Calculated properties

LiAlP4O12 in Pbcn | DFT (r2SCAN) | m*_DOS (electrons) 0.56 m_e | effective conduction band density of states (300 K) 1.1e+19 cm⁻³ | E_CB2 − E_CB1 0.81 eV | valence-band hole effective mass 8.0 m_e | hole DOS effective mass 7.4 m_e | valence band effective density of states N_v at room temperature 5.1e+20 cm⁻³
Bi6MgO4(PO4)4 in P-1 | DFT (r2SCAN) | m*_DOS (electrons) 1.7 m_e | effective conduction band density of states (300 K) 5.6e+19 cm⁻³ | E_CB2 − E_CB1 0.29 eV | valence-band hole effective mass 5.1 m_e | hole DOS effective mass 8.7 m_e | valence band effective density of states N_v at room temperature 6.4e+20 cm⁻³
C5H3N3 in P2_12_12_1 | r2SCAN+rVV10 | m*_DOS (electrons) 11 m_e | effective conduction band density of states (300 K) 8.9e+20 cm⁻³ | E_CB2 − E_CB1 0.00 eV | valence-band hole effective mass 16 m_e | hole DOS effective mass 9.9 m_e | valence band effective density of states N_v at room temperature 7.8e+20 cm⁻³
Na3CdIn3Br8 (sodium cadmium indium bromide) in R-3m | r2SCAN+rVV10 | m*_DOS (electrons) 0.59 m_e | effective conduction band density of states (300 K) 1.1e+19 cm⁻³ | E_CB2 − E_CB1 0.29 eV | valence-band hole effective mass 0.84 m_e | hole DOS effective mass 1.5 m_e | valence band effective density of states N_v at room temperature 4.5e+19 cm⁻³
monoclinic Li3V2(PO4)3 | r2SCAN+U | m*_DOS (electrons) 13 m_e | effective conduction band density of states (300 K) 1.2e+21 cm⁻³ | energy of the next same-spin conduction band above the lowest conduction band 0.00 eV | ΔE from CBM to opposite-spin CBM 1.28 eV | valence-band hole effective mass 18 m_e | hole DOS effective mass 8.2 m_e
beta-SrGe(PO4)2 | DFT (r2SCAN) | m*_DOS (electrons) 0.66 m_e | effective conduction band density of states (300 K) 1.4e+19 cm⁻³ | E_CB2 − E_CB1 1.77 eV | valence-band hole effective mass 2.1 m_e | hole DOS effective mass 3.5 m_e | valence band effective density of states N_v at room temperature 1.6e+20 cm⁻³
Fr2CdBr2Cl2 in I4/mmm | r2SCAN+rVV10 | m*_DOS (electrons) 0.45 m_e | effective conduction band density of states (300 K) 7.5e+18 cm⁻³ | E_CB2 − E_CB1 2.07 eV | valence-band hole effective mass 3.7 m_e | hole DOS effective mass 5.8 m_e | valence band effective density of states N_v at room temperature 3.5e+20 cm⁻³
Na2Er2O(BO3)2 in P2_1/c | DFT (r2SCAN) | m*_DOS (electrons) 0.57 m_e | effective conduction band density of states (300 K) 1.1e+19 cm⁻³ | E_CB2 − E_CB1 0.72 eV | valence-band hole effective mass 6.7 m_e | hole DOS effective mass 14 m_e | valence band effective density of states N_v at room temperature 1.3e+21 cm⁻³
Ba3Te4O11 in P-1 | DFT (r2SCAN) | m*_DOS (electrons) 3.5 m_e | effective conduction band density of states (300 K) 1.7e+20 cm⁻³ | E_CB2 − E_CB1 0.18 eV | valence-band hole effective mass 10 m_e | hole DOS effective mass 11 m_e | valence band effective density of states N_v at room temperature 8.6e+20 cm⁻³
CaTeO3 in P2_1 | DFT (r2SCAN) | m*_DOS (electrons) 3.2 m_e | effective conduction band density of states (300 K) 1.4e+20 cm⁻³ | E_CB2 − E_CB1 0.44 eV | valence-band hole effective mass 5.3 m_e | hole DOS effective mass 4.1 m_e | valence band effective density of states N_v at room temperature 2.1e+20 cm⁻³
MnTa4Se8 (manganese tantalum selenide) in F-43m | DFT (r2SCAN) | m*_DOS (electrons) 3.1 m_e | effective conduction band density of states (300 K) 1.4e+20 cm⁻³ | energy of the next same-spin conduction band above the lowest conduction band 0.00 eV | valence-band hole effective mass 3.6 m_e | hole DOS effective mass 8.8 m_e | valence band effective density of states N_v at room temperature 6.6e+20 cm⁻³
Sr2SeCl2 in R-3m | r2SCAN+rVV10 | m*_DOS (electrons) 1.6 m_e | effective conduction band density of states (300 K) 5.3e+19 cm⁻³ | E_CB2 − E_CB1 1.70 eV | valence-band hole effective mass 2.0 m_e | hole DOS effective mass 4.4 m_e | valence band effective density of states N_v at room temperature 2.3e+20 cm⁻³
YSc5N6 (yttrium scandium nitride) in C2/m | DFT (r2SCAN) | m*_DOS (electrons) 0.63 m_e | effective conduction band density of states (300 K) 1.3e+19 cm⁻³ | E_CB2 − E_CB1 1.62 eV | valence-band hole effective mass 0.46 m_e | hole DOS effective mass 0.93 m_e | valence band effective density of states N_v at room temperature 2.2e+19 cm⁻³
Na3In3IrO8 (sodium indium iridium oxide) in R-3m | DFT (r2SCAN) | m*_DOS (electrons) 1.7 m_e | effective conduction band density of states (300 K) 5.4e+19 cm⁻³ | energy of the next same-spin conduction band above the lowest conduction band 1.59 eV | ΔE from CBM to opposite-spin CBM 1.42 eV | valence-band hole effective mass 4.6 m_e | hole DOS effective mass 6.5 m_e
CsMgScBr6 in P312 | r2SCAN+rVV10 | m*_DOS (electrons) 9.0 m_e | effective conduction band density of states (300 K) 6.8e+20 cm⁻³ | E_CB2 − E_CB1 0.06 eV | valence-band hole effective mass 3.3 m_e | hole DOS effective mass 9.4 m_e | valence band effective density of states N_v at room temperature 7.2e+20 cm⁻³
γ-TeO2 in P2_12_12_1 | DFT (r2SCAN) | m*_DOS (electrons) 1.8 m_e | effective conduction band density of states (300 K) 6.2e+19 cm⁻³ | E_CB2 − E_CB1 0.24 eV | valence-band hole effective mass 3.7 m_e | hole DOS effective mass 5.4 m_e | valence band effective density of states N_v at room temperature 3.1e+20 cm⁻³
Ag2AsPS4 in P1 | r2SCAN+rVV10 | m*_DOS (electrons) 2.3 m_e | effective conduction band density of states (300 K) 8.7e+19 cm⁻³ | E_CB2 − E_CB1 0.31 eV | valence-band hole effective mass 1.2 m_e | hole DOS effective mass 3.2 m_e | valence band effective density of states N_v at room temperature 1.5e+20 cm⁻³
SrS3O10 in P2_1/c | DFT (r2SCAN) | m*_DOS (electrons) 0.90 m_e | effective conduction band density of states (300 K) 2.2e+19 cm⁻³ | E_CB2 − E_CB1 0.28 eV | valence-band hole effective mass 15 m_e | hole DOS effective mass 12 m_e | valence band effective density of states N_v at room temperature 1e+21 cm⁻³
Mn3Fe2V(PO4)6 in P1 | r2SCAN+U | m*_DOS (electrons) 1.7 m_e | effective conduction band density of states (300 K) 5.4e+19 cm⁻³ | energy of the next same-spin conduction band above the lowest conduction band 0.12 eV | ΔE from CBM to opposite-spin CBM 1.29 eV | hole DOS effective mass 16 m_e | valence band effective density of states N_v at room temperature 1.6e+21 cm⁻³
CsIrHBr6 in P1 | r2SCAN+rVV10 | m*_DOS (electrons) 11 m_e | effective conduction band density of states (300 K) 9.4e+20 cm⁻³ | energy of the next same-spin conduction band above the lowest conduction band 1.75 eV | valence-band hole effective mass 4.3 m_e | hole DOS effective mass 3.4 m_e | valence band effective density of states N_v at room temperature 1.6e+20 cm⁻³
Cs2SiTe2Se in C2/m | r2SCAN+rVV10 | m*_DOS (electrons) 1.4 m_e | effective conduction band density of states (300 K) 4e+19 cm⁻³ | E_CB2 − E_CB1 0.46 eV | valence-band hole effective mass 1.8 m_e | hole DOS effective mass 3.9 m_e | valence band effective density of states N_v at room temperature 1.9e+20 cm⁻³
IrSiSe in P2_1/c | DFT (r2SCAN) | m*_DOS (electrons) 1.3 m_e | effective conduction band density of states (300 K) 3.8e+19 cm⁻³ | E_CB2 − E_CB1 0.16 eV | valence-band hole effective mass 0.41 m_e | hole DOS effective mass 1.2 m_e | valence band effective density of states N_v at room temperature 3.4e+19 cm⁻³
Y6MnBr10 in P-1 | r2SCAN+rVV10 | m*_DOS (electrons) 6.7 m_e | effective conduction band density of states (300 K) 4.4e+20 cm⁻³ | energy of the next same-spin conduction band above the lowest conduction band 0.57 eV | valence-band hole effective mass 2.2 m_e | hole DOS effective mass 2.4 m_e | valence band effective density of states N_v at room temperature 9.4e+19 cm⁻³
CsNa3U4Mo2O20 in P-1 | DFT (r2SCAN) | m*_DOS (electrons) 25 m_e | effective conduction band density of states (300 K) 3.2e+21 cm⁻³ | E_CB2 − E_CB1 0.00 eV | valence-band hole effective mass 4.2 m_e | hole DOS effective mass 4.5 m_e | valence band effective density of states N_v at room temperature 2.4e+20 cm⁻³
CdSn2Br6 (cadmium tin bromide) in R-3m | r2SCAN+rVV10 | m*_DOS (electrons) 0.39 m_e | effective conduction band density of states (300 K) 6.1e+18 cm⁻³ | E_CB2 − E_CB1 0.11 eV | valence-band hole effective mass 3.6 m_e | hole DOS effective mass 7.6 m_e | valence band effective density of states N_v at room temperature 5.2e+20 cm⁻³
Li3Tl2NiO6 (lithium thallium nickel oxide) in C2/m | r2SCAN+U | m*_DOS (electrons) 3.9 m_e | effective conduction band density of states (300 K) 1.9e+20 cm⁻³ | energy of the next same-spin conduction band above the lowest conduction band 1.12 eV | valence-band hole effective mass 2.4 m_e | hole DOS effective mass 3.9 m_e | valence band effective density of states N_v at room temperature 1.9e+20 cm⁻³
C22H30FeO4 in P-1 | r2SCAN+rVV10 | m*_DOS (electrons) 11 m_e | effective conduction band density of states (300 K) 9.1e+20 cm⁻³ | E_CB2 − E_CB1 0.00 eV | hole DOS effective mass 26 m_e | valence band effective density of states N_v at room temperature 3.4e+21 cm⁻³ | energy separation between the two highest valence bands 0.02 eV
RaTc2O8 (radium technetium oxide) in C2/m | DFT (r2SCAN) | m*_DOS (electrons) 7.2 m_e | effective conduction band density of states (300 K) 4.9e+20 cm⁻³ | E_CB2 − E_CB1 0.02 eV | valence-band hole effective mass 3.6 m_e | hole DOS effective mass 8.8 m_e | valence band effective density of states N_v at room temperature 6.6e+20 cm⁻³
FeGa2VO6 (iron gallium vanadium oxide) in C2/c | r2SCAN+U | m*_DOS (electrons) 9.5 m_e | effective conduction band density of states (300 K) 7.4e+20 cm⁻³ | energy of the next same-spin conduction band above the lowest conduction band 0.00 eV | valence-band hole effective mass 15 m_e | hole DOS effective mass 11 m_e | valence band effective density of states N_v at room temperature 9.3e+20 cm⁻³
Li3Mn(PO4)2 in C2/c | r2SCAN+U | m*_DOS (electrons) 23 m_e | effective conduction band density of states (300 K) 2.8e+21 cm⁻³ | energy of the next same-spin conduction band above the lowest conduction band 0.00 eV | ΔE from CBM to opposite-spin CBM 1.79 eV | valence-band hole effective mass 3.6 m_e | hole DOS effective mass 3.1 m_e
CsNaMg2P2 in P4mm | r2SCAN+rVV10 | m*_DOS (electrons) 0.25 m_e | effective conduction band density of states (300 K) 3.1e+18 cm⁻³ | E_CB2 − E_CB1 0.94 eV | valence-band hole effective mass 0.92 m_e | hole DOS effective mass 3.2 m_e | valence band effective density of states N_v at room temperature 1.4e+20 cm⁻³
C16H38N4O4 in P-1 | r2SCAN+rVV10 | m*_DOS (electrons) 4.3 m_e | effective conduction band density of states (300 K) 2.2e+20 cm⁻³ | E_CB2 − E_CB1 0.16 eV | valence-band hole effective mass 43 m_e | hole DOS effective mass 18 m_e | valence band effective density of states N_v at room temperature 1.9e+21 cm⁻³